Simulation summary

Sr4Nb2O9 (C2/c) | DFT-HSE06 | calculated least direct gap 4.56 eV | calculated band gap with spin-orbit coupling 4.53 eV
Rb3Sr2CaCl9 (P-3m1) | DFT-HSE06 | calculated least direct gap 6.22 eV | calculated band gap with spin-orbit coupling 6.09 eV
YHCl2 (P63/mmc) | DFT-HSE06 | calculated least direct gap 5.36 eV | calculated band gap with spin-orbit coupling 5.34 eV
Rb2Np2O7 (Imma) | r²SCAN+U | calculated least direct gap 2.30 eV | calculated band gap with spin-orbit coupling 1.72 eV
Cs2MgI2Br2 (I4/mmm) | DFT-HSE06 | calculated least direct gap 4.42 eV | calculated band gap with spin-orbit coupling 3.82 eV | calculated least direct gap with spin-orbit coupling 4.09 eV
C26H16N8O2 (P-1) | DFT-HSE06 | calculated least direct gap 0.92 eV | calculated band gap with spin-orbit coupling 0.86 eV
BaCu2O3 (Cmmm) | DFT-HSE06 | calculated least direct gap 3.41 eV
KTlUCl6 (P-31c) | DFT-HSE06 | calculated least direct gap 3.24 eV
SrNiRuO6 (C2) | DFT-HSE06 | calculated least direct gap 1.44 eV
NiPt(NH3)4(C2O4)2·4H2O (I222) | DFT-HSE06 | calculated least direct gap 4.67 eV | calculated band gap with spin-orbit coupling 4.31 eV
ordered GeTe0.5Se0.5 (R-3m) | GW (G0W0@HSE06) | calculated least direct gap 0.58 eV | quasiparticle weight at valence top 0.78 | quasiparticle weight at conduction bottom 0.78 | calculated band gap with spin-orbit coupling 0.44 eV | calculated least direct gap with spin-orbit coupling 0.46 eV
Fr4PtS (P4/mmm) | DFT-HSE06 | calculated least direct gap 1.83 eV | calculated band gap with spin-orbit coupling 1.45 eV | calculated least direct gap with spin-orbit coupling 1.45 eV
Sr2ZnSbO6 (I4/m) | DFT-HSE06 | calculated least direct gap 0.25 eV
Cs4CuAuAs2 (C2/m) | DFT-HSE06 | calculated least direct gap 1.64 eV | calculated band gap with spin-orbit coupling 1.47 eV | calculated least direct gap with spin-orbit coupling 1.60 eV
C23H27N3O3S (P1) | r²SCAN+rVV10 | calculated least direct gap 1.57 eV
Rb2ThBr5Cl (I4mm) | DFT-HSE06 | calculated least direct gap 5.24 eV | calculated band gap with spin-orbit coupling 5.10 eV | calculated least direct gap with spin-orbit coupling 5.10 eV